DFT results

formula, symmetry, theory, remark, energy relative to the composition-weighted average of Rb2LiCdF6 and Cs2LiCdF6 in their Fm-3m forms [meV atom⁻¹]
CsRbLiCdF6, F-43m, r2SCAN, doubtful: the cell and its end members may not have kept one structure, 5.158